{"compound": "Si dangling bond with three C neighbors and an added S atom near the polar 4H-SiC/SiO2 interface", "system": "0.8 Å into the 4H-SiC from interface 1, the Si face, (0001), of 4H-SiC against SiO2", "method": "r2SCAN", "remark": "one site in one model; a lower structure may be missing; the passivant also bonds to other atoms; its rebonding leaves an atom further out short of a bond; the same calculation in HSE06 missed its lab check", "thermodynamic charge-state transition energy (0/-1) measured from the valence band top of 4H-SiC [eV]": 1.01}